First-principles data

Within r2SCAN+rVV10, the band of the O-C stretch of CH3 bonded to O (mixed with the Hf-O stretch of O bonded to C and Hf; the highest in wavenumber of 3 such; one mode per cell) at the reacting site before the step O-Hf(OMe)3* + H2O → O-Hf(OH)(OMe)2* + MeOH (earlier: Hf(OMe)4 monomer binds at O-H and loses OMe as MeOH) on α-cristobalite SiO<sub>2</sub>(101) slab bearing 4.9 single silanols (≡Si-OH) per square nanometer of surface (computational cell 1.6 nm² in area) (remark: not checked against measurements) is found to have an IR intensity per cell with the field normal to the surface of 160 km/mol.